Calculated properties

SeS<sub>2</sub> (C2), +2% (010) biaxial strain, out-of-plane dimension fixed
functional: PET-MAD-S 1.6+D3(BJ) (machine-learned potential)
remark: doubtful: it relaxed to a cell whose proportions differ from the given one's by over 8%
strain energy per atom: 4.389 meV per atom
average in-plane stress (tensile positive): 1.181 GPa